First-principles data

Within HSE06 ΔSCF on r2SCAN+rVV10 geometries, a surface N atom (bonded to H and Ga, and to Hf of the adsorbate; level with the adsorbate-free surface's top heavy atom) beside the adsorbed product of the step N-H* + Hf(NMe2)4 → N-Hf(NMe2)3* + HNMe2 on NH<sub>2</sub>/H-terminated GaN(10-10) (one NH<sub>2</sub> on each top-layer Ga, one H on each top-layer N) (coverage 1.01 per nm²) (remark: its lab check passed, but had no case like this; the product may have lower forms) is found to have a N 1s binding energy (referenced to the vacuum level of the adsorbate-free surface, calibrated to one measured line) of 400.44 eV and a N 1s binding energy shift relative to the substrate peak of -0.75 eV. Within r2SCAN molecular dynamics, the recoil ejection of MoF from the surface of clean Mo(100) surface after addition of 1.3 F/nm² (kick along the outward normal to the group MoF as a whole with ligands that it shared with its neighbours, which has 9 Mo-Mo and 1 F-Mo bonds to the surface and whose Mo lies 1.69 Å below the highest atom, 0.79 nm² cell at 0 K, one trajectory after a recoil of 7.926 eV) is found to have a vertical displacement of MoF at 167.04 fs of 3.50 Å and a vertical displacement of MoF at 219.34 fs of 4.01 Å. diffusion of the interstitial F along the coincidence interface of Si-terminated CoSi2(111) with β-Si3N4(0001) (matched at 4:1 surface cells, rotated by 0°, Si3N4 strained by -1.2% and -1.2%) was studied in PBEsol (remark: the same calculation in r2SCAN missed its lab check; an idealized interface; some host atoms leave their sites in the lowest form; depends on the coverage, as the cell is narrow), where its defect segregation energy with respect to bulk CoSi<sub>2</sub> (negative = bound) equals -1.69 eV. Within B3LYP-D4/C-PCM, aqueous Ga(OH)F(H2O)-OGa(OH)2(H2O) (before any attack on the bond shown by the dash) is found to have a r(Ga–O_leaving) of 1.920 Å. one Pb adatom on free-standing monolayer 1H-MoS<sub>2</sub> with a pore made by emptying the three S columns around one ring (at the transition state for passing through) was studied in r2SCAN+rVV10, where its perpendicular distance from the mid-plane of the sheet equals 0.00 Å, its electrons lost by Pb according to Bader charge analysis equals -0.59 e, its Hirshfeld spin population of Pb, N↑ − N↓ equals 0.04 Bohr magnetons, its net magnetic moment (spin) equals 0.0 Bohr magnetons, its shortest Pb-Mo distance equals 2.56 Å and its energy penalty for distorting the sheet equals 3.38 eV. A B–C defect pair (B<sub>Al</sub>–C<sub>N</sub>) in wurtzite aluminium nitride [P6<sub>3</sub>mc] (charge 0, spin 1/2, about C1 symmetry, nucleus: Al with 3 N at 1.87 to 1.91 Å and 1 C at 2.02 Å, 2.02 Å from the atom with the most spin) was studied in HSE06 (remark: the isotropic part lacks core polarization), where its principal ²⁷Al hyperfine coupling of smallest magnitude equals -4.22 MHz, its aluminum-27 A-tensor principal value ranked second by magnitude equals -5.71 MHz and its largest-magnitude principal value of the ²⁷Al hyperfine tensor equals 14.3 MHz. C on O's site next to interstitial H in HfZrO4 [Pc] (on the O site with 1 Hf + 2 Zr neighbours at a mean 2.11 Å, net spin 0 μB at charge +1 and 1 μB at charge 0) was studied in DD-r2SCAN (remark: a lower electronic state was found; one charge is never the lowest (negative U); one vibration describes it poorly; other motions may carry the capture; the host also self-traps holes; from an extrapolated curve; such barriers missed their lab check, and real ones can be far lower), where its hole capture barrier from Marcus theory (initial charge state 0) equals 0.03 eV. Within r2SCAN on HSE06 geometries, Cd on Ga's site next to O on P's site in zinc-blende GaP [F-43m] (charge -1, spin 1/2, about C3v symmetry, nucleus: Ga with 4 P at 2.36 to 2.37 Å, 3.99 Å from the atom with the most spin, mean of 3 alike) (remark: this charge is never the stable one; probably depends on the cell's size) is found to have a Voronoi atomic spin population ρ of 0.007 electrons. Within transition-state theory on RPBE with r2SCAN+rVV10's prefactor, an adsorbed Y monomer on TiN(111) precovered with one monolayer of O in the positions of the next N atoms (remark: the same calculation in r2SCAN+rVV10 missed its lab check on barriers; an idealized termination) is found to have a hopping rate per path in the easiest direction at 25 °C of 0.13 s⁻¹, a hopping rate per path in the easiest direction at 100 °C of 74 s⁻¹, a hopping rate per path in the easiest direction at 250 °C of 100000 s⁻¹ and a hopping rate per path in the easiest direction at 400 °C of 5.4e+06 s⁻¹. the gas-phase protolysis ZrH2F2 + H2 → ZrH3F + HF was studied in ωB97X-D3(BJ), where its R_Zr–F (reacting bond in reactant 1) equals 1.89 Å, its MBO(Zr–F) for the reacting bond in the first reactant equals 0.96, its q<sub>Hirshfeld</sub>(Zr) in the first reactant equals 0.87 e, its hydrogen-hydrogen internuclear separation in the reacting bond of the second reactant equals 0.76 Å and its bond order (Mayer) of the second reactant's H-H bond involved in the reaction equals 1.00. the polar Pca2₁ phase of HfO<sub>2</sub> with 6.25 cat.% Ca and compensating vacancies on 3.12% of O sites ((001) film at -2% biaxial strain, one quasi-random Hf30Ca2O62 cell, uniform polarization reversal with the polar and spacer layers swapping roles) was studied in r2SCAN+rVV10 (remark: this method missed its lab check; real films switch at far lower fields), where its intrinsic coercive field from the maximum slope of the switching path, forward equals 12.0 MV/cm and its intrinsic coercive field from max. dE/dP along the path, backward switching equals 6.2 MV/cm. Interstitial C in monoclinic ZrO2 [P21/c] (net spin 0 μB at charge +4 and 1 μB at charge +3, in a metastable form at charge +3) was studied in r2SCAN (remark: one charge is never the lowest (negative U); such values missed their lab check), where its reorganisation energy λ for q = +4, starting at the q = +3 equilibrium geometry equals 1.94 eV, its HR factor, q = +4, starting at the q = +3 geometry equals 36, its effective vibrational energy ħΩ of the charge +4 state along the +4/+3 configuration coordinate equals 51 meV, its reorganisation energy λ for q = +3, starting at the q = +4 equilibrium geometry equals 1.33 eV, its HR factor, q = +3, starting at the q = +4 geometry equals 24 and its effective vibrational energy ħΩ of the charge +3 state along the +4/+3 configuration coordinate equals 51 meV. the surface reaction in which adsorbed Ir(hfac) on Ir(100) yields Ir(CF<sub>3</sub>C(O)CC(CF<sub>3</sub>)O)* and H* (hfac: hexafluoroacetylacetonate) was studied in rev-vdW-DF2 (remark: this method missed its lab check), where its E<sub>a</sub> from the adsorbed reactant equals 0.82 eV. Within r2SCAN ΔSCF on r2SCAN+rVV10 geometries, a surface Ti atom (bonded to 5 O, and to N of the adsorbate; 0.4 Å below the adsorbate-free surface's top heavy atom) beside the adsorbed product of the step SiH3* → SiH2* + H* (earlier: SiH3(NiPr2) dissociates at its bond to NiPr2) on bare TiO<sub>2</sub> anatase (101) surface (coverage 0.86 per nm²) (remark: its lab check passed, but had no case like this; the product may have lower forms; less sure for a transition metal in a compound) is found to have a Ti 2p3/2 binding energy shift relative to the substrate peak of -0.67 eV, a Ti 2p3/2 XPS shift due to initial-state effects, measured from the substrate's own peak of -0.57 eV and a final-state term of ΔE<sub>B</sub>(Ti 2p3/2) relative to the substrate peak of -0.10 eV. the product complex of the vapor-phase ligand redistribution WH(O)2Cl + SiH4 → WH2(O)2 + SiH3Cl (singlet spin state) was studied in PBE0-D3(BJ)//ωB97X-D3(BJ) (remark: not checked against measurements), where its enthalpy at 298 K with respect to the infinitely separated reactants equals 30.4 kJ/mol. Within ωB97M-V/SMD//B3LYP-D4, the first intermediate in the aqueous cleavage of the Ge-Ge bond of Ge(GeH3)2F-GeH3 (a cluster model of germanium) by OH⁻ (3 further explicit waters, etchant at 1 mol/L, associative path; at this point: adduct) is found to have a WBI of the Ge–Ge bond to the leaving group of 0.96, a charge of the central Ge in Knizia's intrinsic atomic orbital scheme of 0.46 e, a net atomic charge of the leaving Ge from IAO population analysis of 0.27 e and a Wiberg bond index (WBI) for the new Ge-O bond of 0.53. Within r2SCAN+rVV10 with PBEsol's Born charges and ε∞, rock-salt MgO with 2 B for Mg and 1 Mg vacancy in 16 formula units (lowest arrangement found, stress-free, space group Fmm2, pseudocubic axes a ≤ b ≤ c, single domain at 0 K and fixed strain) (remark: not checked against measurements; r2SCAN+rVV10 misses the rise in permittivity seen in real (Be,Mg)O films) is found to have a c-axis large-signal dielectric constant κ for a ±1 MV/cm field swing of 11.3, a field-induced polarisation along c at 1 MV/cm, stiffer sense of 0.90 μC/cm2, a stored energy density U for a 1 MV/cm field in the less polarizable sense of the c axis of 0.45 J/cm³, an induced dipole moment per unit volume at 1 MV/cm along +c or −c, whichever is dielectrically softer of 0.91 μC/cm2 and a c-axis energy storage density (ESD) at 1 MV/cm for the softer polarity of 0.45 J/cm³. Ag-doped Σ5 (310)[001] symmetric tilt grain boundary of bcc W (substituting on the most open W site, one solute atom per 0.79 nm²) was studied in r2SCAN (remark: this method missed its lab check), where its segregation energy ΔE<sub>seg</sub> from a bulk W substitutional site (negative if bound) equals -0.80 eV. Within optB86b-vdW on r2SCAN geometries, Ca migration by the vacancy mechanism in ZrB2 [P6/mmm] (on Zr's site, paired with a vacancy of Zr) (remark: the same calculation in r2SCAN missed its lab check; may not be converged with the cell's size) is found to have an activation energy of diffusion at a fixed vacancy concentration of 5.94 eV. Within TASK, a W vacancy near the interface of amorphous Al<sub>2</sub>O<sub>3</sub> on monolayer WSe<sub>2</sub> (3.2 Å into the monolayer WSe2 from interface 2, at a site bonded to 6 Se) (remark: one site in one model; the carrier is trapped on other atoms nearby; the same calculation in HSE06 missed its lab check) is found to have an effective correlation energy U for defect charge q = 0 of 1.05 eV and an effective correlation energy U for defect charge q = -1 of 0.67 eV. Within r2SCAN + one-dimensional multiphonon theory with HSE06 coupling, a C–O defect pair (C<sub>i</sub>–O<sub>i</sub>) in 4H-carborundum (net spin 0 μB at charge +2 and 1 μB at charge +1) (remark: from an extrapolated curve; other routes probably dominate; such values missed their lab check badly, and real capture can be far faster) is found to have a direct multiphonon electron capture cross-section at 300 K, charge state +2 of 1.2e-21 cm². the aqueous cleavage of the Si-Si bond of Si(OH)3-Si(SiH3)2GeH3 (a cluster model of SiGe) by OH⁻ (3 further explicit waters, etchant at 1 mol/L, associative path) was studied in ωB97M-V/SMD//B3LYP-D4 (remark: this method missed its lab check), where its gas-phase electronic contribution to the activation free energy at 25 °C equals 57.5 kJ/mol, its contribution of implicit solvation to the free energy of activation at 25 °C equals -1.3 kJ/mol, its zero-point energy contribution to the Gibbs free energy of activation at 25 °C equals -3.0 kJ/mol, its thermal enthalpy contribution to the Gibbs free energy of activation at 25 °C equals -1.6 kJ/mol and its −TΔS contribution to ΔG‡ at 25 °C equals 3.0 kJ/mol. GaN:Li,Ta (12.5 and 12.5 cat%, respectively), layered hexagonal structure with the layers fixed flat (stress-free, one quasi-random Ga36Li6Ta6N48 cell) was studied in LDA (remark: not checked against measurements), where its a equals 3.327 Å and its lattice constant c equals 4.601 Å. Within rev-vdW-DF2, Ni(Me-amd)2 adsorbed on Al-terminated Ni2Al3(10-11) (Me-amd: N,N'-dimethylacetamidinate) (remark: this method missed its lab check on binding energies; some starts fell apart, so it may be short-lived) is found to have a Gibbs free energy change on adsorption (harmonic) at 200 °C and 10 Pa of -3.66 eV, a Gibbs free energy change on adsorption (harmonic) at 300 °C and 10 Pa of -3.30 eV and a Gibbs free energy change on adsorption (harmonic) at 400 °C and 10 Pa of -2.95 eV. a 4-atom Nb cluster on bare TaC(100) (lowest flat-lying form) was studied in r2SCAN+rVV10, where its smallest Nb-Nb separation within the cluster equals 2.60 Å, its shortest distance to a surface C atom equals 2.05 Å, its total Bader charge of the cluster equals 1.24 e, its Σm_Hirshfeld over the cluster atoms (spin only) equals 1.8 Bohr magnetons and its cluster–substrate binding energy excluding the relaxation of the detached cluster (positive = bound) equals 13.69 eV. in-plane O diffusion along the coincidence interface between Cu(111) and Si-terminated 3C-SiC(111) (matched at 13:9 surface cells, rotated by 13.9°, SiC strained by -1.4% and -1.4%) was studied in r2SCAN (remark: this method missed its lab check; an idealized interface), where its relative energy of substitutional O, referenced to the most stable O state there equals 0.12 eV and its E(O_i) − E(most stable O state there) equals 0.00 eV. Within r2SCAN+rVV10, ZrO<sub>2</sub> in the tetragonal P42/nmc phase with 6.25% magnesium and 6.25% molybdenum substitution on the cation sublattice (stress-free, one quasi-random Zr28Mg2Mo2O64 cell) (remark: this method missed its lab check) is found to have an energy above the polar orthorhombic phase (Pca2_1) of -0.1 meV per formula unit. Sn on Zn's site with added H near the interface of amorphous Al2O3 on ZnO(11-20) (2.3 Å into the ZnO from interface 1) was studied in HISS (remark: one site in one model; the same calculation in HSE06 missed its lab check), where its E(+3/+1) − E<sub>V</sub>, with E<sub>V</sub> of ZnO equals 2.87 eV. Within r2SCAN+rVV10, a vacuum-separated HfO<sub>2</sub> (001) slab containing 6 cation layers and constructed from the monoclinic structure (space group P21/c) (2×1 cell, bare, doped with 2 Al for Hf and 1 O vacancy per 53 Å² cell, dopants in the second cation layer) (remark: not checked against measurements) is found to have a mean change on doping in the bond vectors of cation layer 1, counted from the face near the dopants of 1.11 Å, a mean change on doping in the bond vectors of cation layer 2, counted from the face near the dopants of 0.67 Å, a mean change on doping in the bond vectors of cation layer 3, counted from the face near the dopants of 0.11 Å, a mean change on doping in the bond vectors of cation layer 4, counted from the face near the dopants of 0.04 Å, a mean change on doping in the bond vectors of cation layer 5, counted from the face near the dopants of 0.02 Å and a mean change on doping in the bond vectors of cation layer 6, counted from the face near the dopants of 0.01 Å. a layer of atomic F on the stepped Rh(211) surface (5.6 F atoms/nm²) was studied in r2SCAN+rVV10 on rescaled rev-vdW-DF2 geometries (remark: the same calculation in rev-vdW-DF2 missed its lab check on pure metals; the slab may have a lower magnetic state), where its mean adsorption energy per F atom, F taken from gaseous HF minus ½ H<sub>2</sub>, negative if exothermic equals -0.40 eV. Within r2SCAN+rVV10//rev-vdW-DF2, the reaction CH3OH* → CH3O* + H* on Ru(10-15) precovered with 2.4 Me-amd per nm² (1.69 nm² cell, Me-amd: N,N'-dimethylacetamidinate) (remark: the same calculation in rev-vdW-DF2 missed its lab check on clean surfaces' barriers; any barrier to entering the layer is left out) is found to have an E<sub>a</sub>,app (from the gas-phase reactant) of -0.18 eV. Within B3LYP-D4/C-PCM, Si-O bond cleavage in Si(C(CH<sub>3</sub>)<sub>3</sub>)(OH)<sub>2</sub>-OSiH<sub>3</sub> by HF plus H<sub>3</sub>O⁺ in aqueous solution (low-k film or silane monolayer cluster model) (3 further explicit waters, etchant at 1 mol/L, its parts already together, associative path) (remark: this method missed its lab check) is found to have an increase in Gibbs energy at 25 °C across the pair of points setting the barrier in ωB97M-V of 81.5 kJ/mol.